Calculated properties

* K3H2F [Immm], (100) face, thickness t = 9.7 Å: HISS theoretical smallest direct gap 4.143 eV